Computed values

ScRe3N6 (space group P63/mcm), interstitial He / r2SCAN / binding energy for single-He insertion -0.82 eV / excess volume of the cell with one added He atom over the pristine cell 2.8 Å^3 / M$_{tot}$(host cell + one He atom) − M$_{tot}$(host cell) 0.00 μB
LaRu$_2$AsN (space group Cmcm, #63), helium at an interstitial site / r2SCAN / binding energy for single-He insertion -2.18 eV / excess volume of the cell with one added He atom over the pristine cell 5.4 Å^3 / M$_{tot}$(host cell + one He atom) − M$_{tot}$(host cell) 0.00 μB
Nb$_3$SeS$_3$ (space group P2$_1$/m, #11), helium at an interstitial site / r2SCAN+rVV10 / binding energy for single-He insertion 0.01 eV / excess volume of the cell with one added He atom over the pristine cell 1.2 Å^3 / M$_{tot}$(host cell + one He atom) − M$_{tot}$(host cell) 0.00 μB
Zr$_8$C$_7$ (space group Fm-3m, #225), helium at an interstitial site / r2SCAN / binding energy for single-He insertion -2.51 eV / excess volume of the cell with one added He atom over the pristine cell 2.2 Å^3 / M$_{tot}$(host cell + one He atom) − M$_{tot}$(host cell) 0.00 μB
Zr$_7$SiAs$_6$ (space group R-3, #148), helium at an interstitial site / r2SCAN (remark: in a cell of 14 atoms) / binding energy for single-He insertion -2.76 eV / excess volume of the cell with one added He atom over the pristine cell 8.9 Å^3
Pa3SbN4 (space group P4/mmm), interstitial He / r2SCAN / binding energy for single-He insertion -1.26 eV / excess volume of the cell with one added He atom over the pristine cell 2.3 Å^3 / M$_{tot}$(host cell + one He atom) − M$_{tot}$(host cell) 0.00 μB
KHf$_4$Nb$_2$N$_9$ (space group C2/m, #12), helium at an interstitial site / revTPSS (remark: in a cell of 16 atoms) / binding energy for single-He insertion -0.06 eV / excess volume of the cell with one added He atom over the pristine cell 2.1 Å^3
NaTa$_6$C$_6$ (space group I4/mmm, #139), helium at an interstitial site / r2SCAN / binding energy for single-He insertion -1.03 eV / excess volume of the cell with one added He atom over the pristine cell 3.5 Å^3 / M$_{tot}$(host cell + one He atom) − M$_{tot}$(host cell) 0.00 μB